Calculated properties

Within r²SCAN, LaCuTe2 (space group P3m1) is found to have an electronic permittivity of 10.51.
Within PBEsol, from the Fermi surface, PrRh3B2 (space group P6/mmm) is found to have a mean plasma frequency of 4.89 eV.
Cd3Zn2(PO4)2 (space group P21/c) was studied in r2SCAN+rVV10 with independent particles and HSE06's gap, where absorption reaches 1 per μm (remark: by direct transitions alone, 0.34 eV above the indirect gap), where its photon energy at which absorption reaches 1 per μm equals 2.30 eV.
Experimentally, NaAlSi (P4/nmm) has a band gap of 0 eV (a metal, no gap). NaAlSi (space group P4/nmm) was studied in r2SCAN+rVV10, where its computed band gap equals 0.00 eV.
LaAlTeO6 (space group P312) was studied in r²SCAN, where its density equals 5.54 g/cm³, its energy above competing phases equals -26 meV/atom and its cohesive energy equals 5.57 eV/atom.
WReTe2 (space group Cm) was studied in r2SCAN+rVV10, where its formation energy equals -0.07 eV per atom.
ZrAs2 (space group Pnma) was studied in r²SCAN, where its density equals 6.95 g/cm³, its energy above competing phases equals -71 meV/atom, its cohesive energy equals 4.77 eV/atom and its states at Fermi level equals 0.12 per eV per atom.
Within r²SCAN, RbSrPt2As2 (space group P-3m1) is found to have a volume of 25.9 Å³ per atom.
Within a learned potential, harmonic, on a structure that the potential relaxed and DFT didn't, CoNiIrBe3 (space group Cmcm) (element: Ni) is found to have a lowest optical phonon at Γ (negative if imaginary) by a learned potential of 103 cm⁻¹, a highest phonon at Γ without the LO shift by a learned potential of 574 cm⁻¹, a lowest phonon among the waves that double the cell (negative if imaginary) by a learned potential of 71 cm⁻¹, a most imaginary phonon (negative, or 0 if there is none) by a learned potential of 0 cm⁻¹, a top of the phonon spectrum by a learned potential of 578 cm⁻¹ and a mean phonon frequency by a learned potential of 332 cm⁻¹.
PtCdSn (space group R-3m) was studied in r²SCAN, where its share of sunlight that a flat surface absorbs equals 26 %, its plasmonic quality −ε1/ε2 at 633 nm equals 1.66, its reflectance at 633 nm equals 76 %, its transmittance of daylight through a film 10 nm thick equals 47 %, its contrast of the reflectance between polarisations at 633 nm equals 2 points and its ratio of the second-greatest to the greatest of the three principal plasma energies equals 1.
Within HSE, Ga3AlO6 (space group R3) is found to have a volume of 9.3 Å³ per atom.
AgO (space group P42/mmc) (wavelength: 633, thickness: 200) was studied in PBEsol, from the optical spectrum, where its plasma energy of the free electrons equals 3.41 eV.
La4Ac2B2N7 (space group C2/m) was studied in DFT-LDA, where its density equals 8.04 g/cm³ and its states at Fermi level equals 0.09 per eV per atom.
Sc3C2Cl (space group P-3m1) was studied in HSE, where its computed band gap equals 1.22 eV.
As measured, Hg2SnSe4 (thiogallate (defect chalcopyrite), I-4) has a density of 7.13 g/cm³ (calculated from lattice parameters, X-ray). Hg2SnSe4 (space group Pc) was studied in HSE, where its computed least direct gap equals 1.13 eV, its density equals 6.73 g/cm³ and its energy above competing phases equals 0 meV/atom.
Within r2SCAN with spin-orbit coupling, InPbBi (space group P-6m2) is found to have a mean spin splitting at the Fermi level in r2SCAN of 186 meV.
Within phonons alone in PBEsol, at 300 K, Ti2AuN MAX phase is found to have a mean free path of electrons at 300 K of 10.9 nm.
Zn2NiGeO5 (space group Cm) was studied in PET-OMat, where its rise of pressure for each kelvin at fixed volume and 300 K by a learned potential equals 4.45 MPa/K.
CuIn2S3I (space group Cm) was studied in r2SCAN+rVV10, where its net magnetic moment equals 0.00 μB per atom.
Within GGA-PBEsol, Zr2PH2 (space group P-3m1) is found to have a coherence length without defects of 3490 nm, a product of λ and the phonons' mean square energy of 884 meV², a London penetration depth without defects of 44 nm and a logarithmic mean energy of the phonons that couple of 25.7 meV.
CaAcRh4 (space group F-43m) was studied in GGA-PBE, where its computed band gap equals 0.00 eV.
Cs2AlAs3O12 (space group R-3m) was studied in r²SCAN, where its net magnetic moment equals 0.22 μB per atom.
NaSi5BO12 (space group P21) was studied in r²SCAN, where its electronic permittivity equals 2.08.
Pb2(BO3)(IO3) (space group P3) was studied in r2SCAN+rVV10, where its computed band gap equals 2.92 eV.